DFT results

DFT (PBE) gives a neutral vacant As site in chalcopyrite ZnGeAs2 (32-atom host supercell) (remark: doubtful: the moment doesn't fit the electron count, so bands are partly filled on this k-mesh) a net spin magnetic moment per cell of 0.538 μ_B and a highest spin moment of any atom of 0.027 μ_B. rSCAN gives a Sc dopant on a Mo site (site 2 of 4) in ordered MoSe0.75S1.25 [#8] (25% Sc doping) a net spin magnetic moment per cell of 1.064 μ_B and a highest spin moment of any atom of 0.672 μ_B. DFT (PBEsol) predicts that a neutral vacant Al site (site 2 of 2) in rhombohedral Al4C3 (28-atom host supercell) (remark: doubtful) has a net spin magnetic moment per cell of 0.300 μ_B and a highest spin moment of any atom of 0.093 μ_B. rev-vdW-DF2 predicts that a neutral Mo-on-S antisite (site 1 of 6) in ordered MoS1.5Te0.5 [#156] (36-atom host supercell) (remark: doubtful: the moment doesn't fit the electron count, so bands are partly filled on this k-mesh) has a net spin magnetic moment per cell of 2.124 μ_B and a highest spin moment of any atom of 1.633 μ_B. HSE03 gives a C dopant on a N site in wurtzite InN (substituted fraction x = 1/18) a net spin magnetic moment per cell of 1 μ_B and a highest spin moment of any atom of 0.314 μ_B. DFT (PBEsol) predicts that a Ni dopant on a Fe site in AlFeLa2O6 [#148] (substituted fraction x = 1/4) has a net spin magnetic moment per cell of 6.001 μ_B and a highest spin moment of any atom of 1.540 μ_B. DFT (PBE) gives P substituting for O in HCaOCl [P63mc] (12.5% P) a net spin magnetic moment per cell of 1 μ_B and a highest spin moment of any atom of 0.350 μ_B. r2SCAN+D3(BJ) predicts that a neutral vacant W site in ordered W0.5Mo0.5S2 [#51] (24-atom host supercell) (remark: doubtful: the moment doesn't fit the electron count, so bands are partly filled on this k-mesh) has a net spin magnetic moment per cell of 2.688 μ_B and a highest spin moment of any atom of 0.287 μ_B. DFT (PBEsol) gives neutral H at an interstitial site in K6Si2O7 [#14] (30-atom host supercell) (remark: doubtful: the moment doesn't fit the electron count, so bands are partly filled on this k-mesh) a net spin magnetic moment per cell of 0.833 μ_B and a highest spin moment of any atom of 0.161 μ_B. r2SCAN+D3(BJ) predicts that Si substituting for Ga (site 1 of 4) in δ-GaSe [P63mc] (12.5% Si) (remark: doubtful) has a net spin magnetic moment per cell of 0.172 μ_B and a highest spin moment of any atom of 0.021 μ_B. DFT (PBEsol) predicts that a Fe dopant on a Ti site in a sheet of TiSSe (8.33% Fe doping) has a net spin magnetic moment per cell of 2 μ_B and a highest spin moment of any atom of 1.366 μ_B. DFT (r2SCAN) gives Ti substituting for Sc (site 2 of 2) in YSc2InN4 [I-4m2] (25% Ti) (remark: doubtful) a net spin magnetic moment per cell of 0.299 μ_B and a highest spin moment of any atom of 0.176 μ_B. PBE+D3 predicts that a Ba dopant on a Cs site in ordered Cs0.5K0.5H [#166] (substituted fraction x = 1/7) (remark: doubtful: the k-mesh, or the interpolation on it, may be too coarse) has a net spin magnetic moment per cell of 0.396 μ_B and a highest spin moment of any atom of 0.113 μ_B. MS2 gives a C dopant on a N site in willemite-II Si3N4 (substituted fraction x = 1/16) a net spin magnetic moment per cell of 1 μ_B and a highest spin moment of any atom of 0.358 μ_B. revPBE predicts that Bi substituting for Ge in HfGeO4 [I41/a] (1 in 4) has a net spin magnetic moment per cell of 0.958 μ_B and a highest spin moment of any atom of 0.170 μ_B. r2SCAN+D3(BJ) gives Cl substituting for S in Ga2SeS [P63mc] (under -1.5% of biaxial strain in the (0001) plane, 12.5% Cl) (remark: doubtful: the moment doesn't fit the electron count, so bands are partly filled on this k-mesh) a net spin magnetic moment per cell of 0.778 μ_B and a highest spin moment of any atom of 0.046 μ_B.